double perovskite Co2SmBaO5 [P4/mmm, #123] / r2SCAN+U (remark: 4f levels left out) / theoretical band gap: 0.00 eV
Cs3Bi [Fm-3m] / r2SCAN with spin-orbit coupling / inversion energy by r2SCAN (negative if inverted): 1.02 eV
Bi8B27O36F9 [P1, #1], no spin / r2SCAN+rVV10 / volume: 13.3 Å³ per atom
Cs2NaLuCl6 double perovskite [Fm-3m] / r2SCAN0 / magnetic moment: 0.00 μB per atom
zinc sulphate [F-43m, #216] / HSE06 hybrid DFT / theoretical least direct gap: 6.46 eV / density: 2.26 g/cm³ / energy above competing phases: 61 meV/atom; vs expt.: ZnSO4 (orthorhombic, Pnma): density 3.8 g/cm³ (298 K)
Ru2KSb2 [I4/mmm, #139] / r2SCAN meta-GGA / formation energy: -0.21 eV per atom
Zn3Mg2CaP4 [P-3m1, #164] / r2SCANh / theoretical band gap: 1.42 eV
TiRaO3 [Cmc2_1, #36] / r2SCAN meta-GGA / density: 5.49 g/cm³ / energy above competing phases: 44 meV/atom / cohesive energy: 6.19 eV/atom